Calculated properties

| formula | space group | system | functional | remark | result |
|---|---|---|---|---|---|
| gaseous SiBr2(OH)2 | - | - | ωB97X-D3(BJ) | - | molecular dipole moment 0.47 D |
| α-alumina | - | carbon on the oxygen site next to gallium on the aluminum site (CO–GaAl), charge +3, C1 symmetry, local vibrational mode: the 2nd highest of 2, an asymmetric O-C-O stretch | r²SCAN | its lab check passed, but had no case like this | harmonic frequency ω 959 cm^-1; harmonic frequency with ¹³C substituted for ¹²C at the defect C atom 939 cm^-1; harmonic LVM frequency with one ¹⁶O located 1.43 Å from the defect C replaced by ¹⁸O 947 cm^-1 |
| tetragonal (P42/nmc) phase of ZrO2 with cation-site Sc on 3.12% of cation sites and anion-site H on 1.56% of anion sites | - | stress-free, one quasi-random Zr31ScO63H cell | DFT-LDA | the same calculation in r2SCAN+rVV10 missed its lab check | mean static relative permittivity at constant strain 39.3; smallest principal component of the clamped static dielectric tensor 20.5; intermediate principal value of the clamped static dielectric tensor 47.6; largest principal static dielectric constant at fixed strain 49.8 |
| gaseous Hf(OMe)4(OMe2) | - | name: (dimethyl ether)tetramethoxohafnium | G0W0@ωB97X-D3(BJ)//ωB97X-D3(BJ) | not checked against measurements | ionization energy of occupied level 7, counted from the highest, degenerate levels grouped 14.4 eV; ionization energy of occupied level 8, counted from the highest, degenerate levels grouped 14.5 eV; ionization energy of occupied level 9, counted from the highest, degenerate levels grouped 14.7 eV; ionization energy of occupied level 10, counted from the highest, degenerate levels grouped 14.8 eV; ionization energy of occupied level 11, counted from the highest, degenerate levels grouped 15.0 eV; ionization energy of occupied level 12, counted from the highest, degenerate levels grouped 15.2 eV |
| zinc blende Si0.5Ge0.5 | F-43m | phosphorus on the germanium site next to an oxygen interstitial defect (P_Ge–O_i), an ordered alloy, charge 0, spin 1/2, about Cs symmetry, nucleus: Si with 4 Ge at 2.40 to 2.41 Å, 5.98 Å from the atom with the most spin, mean of 2 alike | r2SCAN on HSE06 geometries | this charge is never the stable one; probably depends on the cell's size; sensitive to the k-mesh; the isotropic part lacks core polarization | ²⁹Si isotropic hyperfine coupling constant -29.0 MHz; ²⁹Si anisotropic HFCC A_aniso (A∥ = A_iso + 2A_aniso) -1.29 MHz |
| Al(C2H5)2Cl adsorbed on Al/Cu-terminated θ-CuAl2(101) | - | - | rev-vdW-DF2 | - | nearest-neighbour Al_ads–Cu_surf distance 2.49 Å; shortest adsorbate-surface Al-Al bond length 3.06 Å; nearest-neighbour Cl_ads–Al_surf distance 2.27 Å; r_max(Al–C), adsorbate-internal bonds 1.99 Å; d(C–C) in the adsorbate 1.53 Å; aluminum–chlorine bond length in the adsorbate 2.49 Å |
| amorphous In-Ga oxide (In:Ga = 1:1) | - | Ga atom (bonded to 4 O; 3.03 Å from the defect) at an O vacancy with one H 2.6 Å away (charge -1; as H on metal; the missing O was bonded to 2 In and 1 Ga; the metals nearest to the vacant site are Ga at 1.6 Å, In at 1.9 Å, In at 2.0 Å, Ga at 3.6 Å and In at 3.7 Å) | HSE06 on r2SCAN geometries | such values missed their lab check; a learned potential made the glass; metals trap two of the electrons, and in HSE06 such forms are almost never as stable as charge +1 | NQCC C_Q for Ga-71 -8.4 MHz |
| clean (10-10)-oriented GaN surface | - | O atom (in O4Ru; bonded to Ru, and to Ga of the surface) of reacted RuO4 (split into O3Ru (on Ga and N) and O (on Ga)), coverage 1.01 per nm² | r2SCAN ΔSCF on r2SCAN+rVV10 geometries | not checked against measurements; other products may be lower; less sure, as electrons probably drifted into a level that the hole pulls down | O 1s XPS chemical shift referenced to the O atom bonded to Ru in the free RuO4 molecule -4.06 eV; final-state contribution to the O 1s core-level shift relative to O bonded to Ru in gas-phase RuO4 -2.59 eV |
| bare W(110) | - | surface W atom (bonded to 10 W, and to 5 C of the adsorbate; 0.3 Å above the adsorbate-free surface's top heavy atom) beside the adsorbed product of the step C5H5* → C5H4* + H* (earlier: Cp is adsorbed alone), coverage 0.88 per nm² | RPBE ΔSCF on r2SCAN+rVV10 geometries | its lab check passed, but had no case like this; the product may have lower forms | EB(W 4f7/2) (EF = 0, calibrated to one experimental line) 31.71 eV; W 4f7/2 relative binding energy (substrate line set to zero) 0.32 eV |
| GB diffusion of Si in fcc Rh, Σ9 (221)[1-10] symmetric tilt boundary | - | - | RPBE | the same calculation in r2SCAN missed its lab check | solute segregation energy from the preferred site in bulk rhodium (negative for binding) -0.54 eV |
| clean (100)-oriented MgO surface | - | C atom (bonded to 3 F and C; C-F 1.33 to 1.37 Å, C-C 1.53 Å) of intact adsorbed hexafluoroacetylacetone (enol), coverage 0.71 per nm² | r2SCAN ΔSCF on r2SCAN+rVV10 geometries | its lab check passed, but had no case like this; at best metastable, as a reacted form is lower; a bond of the surface opens; less sure, as electrons probably drifted into a level that the hole pulls down | EB(C 1s) (adsorbate-free surface E_vac = 0, calibrated to one experimental line) 296.56 eV |
| S adsorbed on clean Ag(111), coverage 1.2 nm⁻² | - | reaction S(g) → S(surface), 0.86 nm² cell | r2SCAN+rVV10 | this method missed its lab check | coverage-averaged reaction energy, 0 → this coverage -3.93 eV |
| reaction Hf(N(CH3)2)3(NH3)* → Hf(N(CH3)2)2(NH3)* + N(CH3)2* on Hf/N-terminated HfN(100) | - | - | r2SCAN+rVV10//rev-vdW-DF2 | this method puts whole depositions too far uphill | reaction energy with each species adsorbed separately -0.49 eV |
| amorphous Ga-Zn-O with Ga:Zn = 1:2 | - | Zn atom (bonded to 4 O; 3.14 Å from the defect) at an O vacancy (charge 0; the missing O was bonded to 4 Zn; nearest metals Zn at 1.4 Å, Zn at 1.4 Å, Zn at 1.7 Å, Zn at 3.1 Å and Zn at 3.4 Å) | r²SCAN | not checked against measurements; a learned potential made the glass; with the core hole its sign may differ | ΔEB(Zn 1s, initial state) with respect to the pristine-film Zn average 0.54 eV; initial-state Zn 1s core-level binding energy shift relative to the same atom in the defect-free structure 0.00 eV |
| reaction MoF6(g) + 2 NH3(g) → MoN(s) + 1/2 N2(g) + 6 HF(g) | - | - | RPBE//rev-vdW-DF2 | this method missed its lab check, putting depositions too far uphill | reaction energy (electronic) 2.30 eV; thermodynamic driving force as ΔG of reaction at 200 °C, each gas at 1 bar -0.17 eV; thermodynamic driving force as ΔG of reaction at 300 °C, each gas at 1 bar -0.64 eV; thermodynamic driving force as ΔG of reaction at 400 °C, each gas at 1 bar -1.11 eV |
| conversion of HOCl and SiH(OH)2(GeH3) to HCl and SiH(OH)2(OGeH3) in an aqueous medium | - | undissociated molecules at 1 mol/L in pure water, no explicit solvent | ωB97M-V/C-PCM//B3LYP-D4 | checked against only a few measurements | ΔrG(25 °C) -390.3 kJ/mol |
| stibnite antimony trisulfide | - | tantalum on the antimony site (TaSb), on the 4c site with 5 S neighbours at a mean 2.70 Å | DD-RSH-CAM | a lower state may be missing | zero-phonon line (ZPL) for hole capture at q = +1 1.31 eV; E_rel (h⁺ capture at q = +1) 0.34 eV; average phonon energy ⟨ħω⟩ for hole trapping at a defect of charge +1 25 meV; lower bound on the Huang–Rhys factor S for hole capture in charge state +1 13.4; classical barrier ΔEb for non-radiative hole capture in the +1 charge state 0.70 eV; PL peak position for radiative hole capture by the +1 charge state 0.97 eV |
| m-hafnium oxide | - | titanium on the hafnium site next to a nitrogen interstitial defect (Ti_Hf–N_i), charge 0, spin 1/2, about C1 symmetry, nucleus: O with 1 N at 1.32 Å, 1 Ti at 1.94 Å and 2 Hf at 2.54 to 2.81 Å, part of the defect, 1.32 Å from the atom with the most spin | PBEsol on HSE06 geometries | this charge is never the stable one | ¹⁷O isotropic hyperfine coupling constant -13.4 MHz; uniaxial hyperfine constant b of the oxygen-17 nucleus (A∥ = a + 2b) -57.4 MHz; ¹⁷O quadrupole coupling constant -7.73 MHz; net spin within the atom's Voronoi cell 0.330 electrons |
| amorphous In-Ga-Zn oxide (In:Ga:Zn = 5:1:6) | - | In atom (bonded to 5 O at 2.06 to 2.43 Å), defect-free, quenched sample 7 | LAK on r2SCAN geometries | such values missed their lab check, which had only other elements; a learned potential made the glass | C_Q (e²qQ/h) of ¹¹⁵In 77 MHz |
| beta-Si3N4 | P63/m | Re on Si's site, charge 0, spin 1/2, about Cs symmetry, nucleus: N with 2 Si at 1.70 to 1.72 Å and 1 Re at 1.89 Å, 1.89 Å from the atom with the most spin | r2SCAN on HSE06 geometries | in a test radical the isotropic part was over 25% off the all-electron value | ¹⁴N Fermi contact hyperfine constant -1.75 MHz; ¹⁴N anisotropic hyperfine constant b (A∥ = a + 2b) 0.27 MHz |
| tetragonal strontium titanate | - | missing titanium atom (VTi), net spin 0 μB at charge 0 and 1 μB at charge -1, in a metastable form at charge 0 | HSE06 + one-dimensional multiphonon theory | a lower electronic state was found; one charge is never the lowest (negative U); one charge would lose its carrier to a band; depends on the cell's size; may include a distortion of the host itself; other routes probably dominate; such values missed their lab check badly, and real capture can be far faster | direct MPE hole capture cross section at 300 K (initial charge -1) 1.3e-19 cm²; direct MPE hole capture cross section at 150 K (initial charge -1) 5.4e-23 cm²; direct MPE hole capture cross section at 450 K (initial charge -1) 2.5e-18 cm²; Cp (300 K, direct multiphonon capture, defect charge q = -1 before capture) 8.8e-13 cm³/s; apparent activation energy Eσ for hole capture at charge -1, from the cross-section near 300 K 0.22 eV |
| perovskite modification of GdScO3 | - | (111) film at -2% biaxial strain, space group P21/c, pseudocubic axes a ≤ b ≤ c | GGA-PBEsol | the same calculation in r2SCAN+rVV10 missed its lab check; r2SCAN+rVV10 missed a lab check of how strain shifts anatase's soft mode | frequency of the soft mode polarized along a 125 cm^-1; soft-mode frequency along the b axis 169 cm^-1; soft-mode frequency (E ∥ c) 169 cm^-1; proportion of the ionic dielectric response along a arising from the soft phonon 0.61; fractional soft-mode contribution to ε_ion along b 0.26; soft-mode fraction of the ionic dielectric tensor component ε_ion,cc 0.26 |
| CO on S's site in free-standing monolayer 1T-HfS2 | - | - | HSE | a charge is only barely stable | stable charge state, max. 2 e; lowest accessible stable charge state q -2 e |
| bare Pd(111) slab | - | O atom (bonded to H and C, and to Pd of the surface) of intact adsorbed MeOH, coverage 0.95 per nm² | RPBE ΔSCF on r2SCAN+rVV10 geometries | not checked against measurements | core-level O 1s binding-energy shift (relative to O bonded to H and C in gaseous MeOH, after adding the adsorbate-free surface's work function) -1.42 eV |